Formula & Symmetry & Method & Result \\
\hline
Ti₃Ru₄Ga & #47 & r²SCAN & average volume of titanium atoms by Bader partitioning 9.0 Å3; average volume of ruthenium atoms by Bader partitioning 18.6 Å3; average volume of gallium atoms by Bader partitioning 11.9 Å3 \\
CaFe₃Ge₂ & #194 & r²SCAN & average volume of calcium atoms by Bader partitioning 14.2 Å3; average volume of iron atoms by Bader partitioning 13.4 Å3; average volume of germanium atoms by Bader partitioning 22.4 Å3 \\
VSiTe & P4/nmm & r²SCAN+rVV10 & average volume of vanadium atoms by Bader partitioning 10.9 Å3; average volume of silicon atoms by Bader partitioning 15.3 Å3; average volume of tellurium atoms by Bader partitioning 31.5 Å3 \\
PdPtCuGe & #216 & r²SCAN & average volume of palladium atoms by Bader partitioning 15.1 Å3; average volume of platinum atoms by Bader partitioning 18.0 Å3; average volume of copper atoms by Bader partitioning 10.4 Å3; average volume of germanium atoms by Bader partitioning 12.5 Å3 \\
C₈H₁₈BrLiN₂O₄ & #43 & r²SCAN+rVV10 & average volume of lithium atoms by Bader partitioning 3.0 Å3; average volume of carbon atoms by Bader partitioning 8.2 Å3; average volume of oxygen atoms by Bader partitioning 17.8 Å3; average volume of nitrogen atoms by Bader partitioning 8.7 Å3; average volume of hydrogen atoms by Bader partitioning 5.8 Å3; average volume of bromine atoms by Bader partitioning 43.2 Å3 \\
CuCoCrF6 & P-31c & r²SCAN+U & average volume of copper atoms by Bader partitioning 12.0 Å3; average volume of cobalt atoms by Bader partitioning 9.4 Å3; average volume of chromium atoms by Bader partitioning 7.7 Å3; average volume of fluorine atoms by Bader partitioning 13.0 Å3 \\
BaCu4Se4 & I4/m & r²SCAN & average volume of barium atoms by Bader partitioning 27.1 Å3; average volume of copper atoms by Bader partitioning 13.1 Å3; average volume of selenium atoms by Bader partitioning 28.9 Å3 \\
La₂TeO₆ & #19 & r²SCAN & average volume of lanthanum atoms by Bader partitioning 18.9 Å3; average volume of tellurium atoms by Bader partitioning 8.6 Å3; average volume of oxygen atoms by Bader partitioning 15.0 Å3 \\
Ti₃ZnAl₂ & #123 & r²SCAN & average volume of titanium atoms by Bader partitioning 12.7 Å3; average volume of zinc atoms by Bader partitioning 18.6 Å3; average volume of aluminum atoms by Bader partitioning 19.3 Å3 \\
Mg₆Rh₂Ir & #164 & r²SCAN & average volume of magnesium atoms by Bader partitioning 6.3 Å3; average volume of rhodium atoms by Bader partitioning 39.8 Å3; average volume of iridium atoms by Bader partitioning 31.4 Å3 \\
Rb₄SnSiS₆ & #8 & r²SCAN+rVV10 & average volume of rubidium atoms by Bader partitioning 29.1 Å3; average volume of tin atoms by Bader partitioning 18.9 Å3; average volume of silicon atoms by Bader partitioning 6.1 Å3; average volume of sulfur atoms by Bader partitioning 37.8 Å3 \\
12R-Cs₂NaFeF₆ & - & r²SCAN+U & average volume of cesium atoms by Bader partitioning 32.7 Å3; average volume of sodium atoms by Bader partitioning 8.0 Å3; average volume of iron atoms by Bader partitioning 7.2 Å3; average volume of fluorine atoms by Bader partitioning 15.2 Å3 \\